Crystal  Symmetry  System  Method  Remark  Result
Cu2MgZrO4  Pbcm  -  r²SCAN  -  volume 12.6 Å³/atom
(10-11) Er2RhSi3 surface  P6_3/mmc  -  r2SCAN+rVV10  -  work function 3.94 eV
AlSiO2(AsO4)  P2_12_12_1  -  r2SCAN+rVV10  -  volume 15.2 Å³/atom
CuBSeS  Cc  -  r2SCANh  -  volume 15.4 Å³/atom
InGa2Te3  C2/m  -  the study of doping limits (r2SCAN+rVV10, against HSE06's band edges)  -  p-type doping limit above the valence-band top -0.65 eV
Sc4Co7Sb4  P-43m  -  r²SCAN  -  net magnetic moment 0.41 μB/atom
(11-20) Sr6BeTh6F30 surface  R-3  -  r2SCAN+rVV10  -  surface energy 0.80 J/m2
Tl4Ru4O13  F-43m  -  r²SCAN  -  net magnetic moment 0.00 μB/atom
B3 LiCl  -  -  r2SCAN+rVV10  -  net magnetic moment 0.00 μB/atom
MgAl2SiC3  P2_1/c  -  HSEsol  -  computed band gap 1.82 eV
Gd8RhTa7O32  P1  -  r²SCAN  the magnetic order is undecided  largest atomic moment 6.87 μB; magnetisation 0.04 T; lead of parallel spins over the best other order -5 meV per magnetic atom
(11-23) Ti3O surface  P312  -  r²SCAN  -  surface energy 1.95 J/m2
(010) monoclinic CaFeO3 surface  -  -  r²SCAN  -  surface energy 1.01 J/m2
HfTa2C3  P6_3/mcm  -  r²SCAN  -  computed band gap 0.00 eV
Ca11As4Se5  P-1  -  r²SCAN  -  shear modulus 24 GPa; Young's modulus 59 GPa
Cu3TaO4  C2/c  no spin  r2SCAN+U+rVV10  -  volume 12.0 Å³/atom
RbAgCuVTe4  Ama2  -  r²SCAN  -  volume 32.7 Å³/atom
B9C2N9  Pm  -  r2SCAN+rVV10  -  density 2.34 g/cm³; energy above competing phases 18 meV/atom; cohesive energy 7.02 eV/atom
CsBa6Ru5O18  P-3m1  -  r2SCAN+rVV10  -  volume 15.6 Å³/atom
Pd20Te7  R-3  -  r²SCAN  −0.19 eV on another face  adsorption energy of H by r2SCAN -0.59 eV
Ag3CdAl2  P-6m2  (0001) surface  r²SCAN  -  surface energy 0.83 J/m2
FeCoB8  P-4m2  -  r²SCAN  -  formation energy 0.16 eV/atom
CdZrO3  R-3  -  r²SCAN  -  shear modulus 49 GPa; Young's modulus 133 GPa
BiAlTe3  P2_1/m  -  r2SCAN+rVV10  -  volume 34.8 Å³/atom